crystal  symmetry  functional  X-ray absorption cross section at the first maximum of the fluorine K edge from the Bethe–Salpeter equation [Mb]
NF3  P63mc  the Bethe-Salpeter equation for an X-ray absorption spectrum (on r²SCAN's bands)  4.80
alpha-krypton difluoride  I4/mmm  the Bethe-Salpeter equation for an X-ray absorption spectrum (on r²SCAN's bands)  3.32